Computed values

## hydroxylated α-cristobalite SiO2(101) (single silanols, 4.9 OH/nm²), band of the O-H stretch of hydrogen-bonded OH bonded to Si (one mode per cell) at the reacting site after the step O-SiMe3* + AlMe2(OiPr) → O-AlMe(OiPr)* + SiMe4 (earlier: SiMe3(NMe2) binds at O-H and loses NMe2 as HNMe2), 1.6 nm² cell
GGA-PBEsol results
remark: the product may have lower forms
avg. bond length (stretching bonds): 1.037 Å